surface of H2N–Si–NH–Si(O)(O)–CH3 dimers subjected to a strain of −1%
functional: PBE
strain and crowding energy: 0.88 eV per dimer
ionisation energy: 3.68 eV

Co2PtCu [No. 164]
functional: r2SCAN
volume: 12.2 Å³/atom

actinium(III) chloride [No. 176], face: (0 0 1)
functional: r2SCAN
mean surface energy of the equilibrium shape: 0.25 J/m²
flatness of the equilibrium shape: 1
elongation of the equilibrium shape: 1.57
sphericity of the equilibrium shape: 0.90
formation energy of a 5 nm particle: -2.830 eV per atom
share of the equilibrium shape on {0001}: 0.0 %

(10-12) RaAuSb surface [No. 194]
functional: r²SCAN+rVV10
surface energy: 0.68 J/m2

caustic soda [No. 36]
functional: r2SCAN
formation energy: -1.45 eV/atom
lab value: NaOH (crystalline II): formation enthalpy = -101.99 kcal/mol (298 K)

PbAlF7 [Imma]
functional: r2SCAN
net magnetic moment: 0.00 μB/atom

Tl2Si2O5 [No. 150]
functional: r²SCAN+rVV10
volume: 17.6 Å³/atom

Li3Mg2SbTe2 [R3m]
functional: r2SCAN
density: 3.61 g/cm³
energy above competing phases: 25 meV/atom
cohesive energy: 2.86 eV/atom